Computed values

With PET-OMat-S (machine-learned potential), we obtain for Ti_Zr in trigonal ZrMoN2 in P3m1 (site fraction 1/9) a substitutional energy of -0.3 eV.
With DFT-r2SCAN, we obtain for monoclinic In5P2AsSb2(010) surface in Cm (4.4-Å-thick slab) a specific surface energy of 0.4 J m-2.
With DFT-PBE, we obtain for orthorhombic zinc germanium nitride(100) surface (8.3-Å-thick slab) a VBM depth below vacuum of 5.5 eV.
Calculations on the (111) surface of CuAu3 in Pm-3m (4.6 Å film) with DFT-PBEsol yield a WF of 5.4 eV.
With PBE+D3(BJ), we obtain for Cl_Se in β-indium monoselenide in P63/mmc (site fraction 1/16) a lattice parameter a of 4.041 angstrom, a c-axis lattice parameter of 16.82 angstrom, an avg. dopant–NN distance (3 neighbors) of 2.754 angstrom and a volumetric strain based on volume per atom of 0.195 %.
With DFT-PBEsol, we obtain for tetragonal Sn2GeN4 in I-42d (remark: doubtful) a directional harmonic mean hole mass ⟨1/m_h*⟩⁻¹ of 1.511 mₑ.
Calculations on trigonal ordered In0.5Ga0.5As(11-20) surface in P3m1 (4.2-Å-thick slab) with r2SCAN+D4 (remark: doubtful: it includes the strain energy of another functional's geometry) yield a specific surface energy of 0.5 J m-2.
With vdW-DF-C09, we obtain for tetragonal Mn2PdNi(110) surface in P4/mmm (6.1-Å-thick slab) a WF of 4.5 eV.